Calculated properties

Task: estimate the constrained RPA (on PBEsol's bands without spin) result for CdCl2-type nickelous iodide.
Answer: Hund's coupling J in the frontier d bands by constrained RPA 0.27 eV, ratio of the cost of moving an electron between two ions to its orbitals' spread by hopping 1.99, ratio U/W of the frontier d bands by constrained RPA 1.52 and repulsion U in the frontier d bands by constrained RPA 1.5 eV

Q: What does constrained RPA (on PBEsol's bands without spin) give for 1T-VCl2 (P-3m1)?
A: The Hund's coupling J in the frontier d bands by constrained RPA is 0.41 eV, the ratio of the cost of moving an electron between two ions to its orbitals' spread by hopping is 2.70, the ratio U/W of the frontier d bands by constrained RPA is 2.53 and the repulsion U in the frontier d bands by constrained RPA is 3.5 eV.

Task: estimate the constrained RPA (on r²SCAN's bands without spin) result for VBr3 (P-1).
Answer: Hund's coupling J in the frontier d bands by constrained RPA 0.42 eV, ratio of the cost of moving an electron between two ions to its orbitals' spread by hopping 2.90, ratio U/W of the frontier d bands by constrained RPA 4.61 and repulsion U in the frontier d bands by constrained RPA 3.3 eV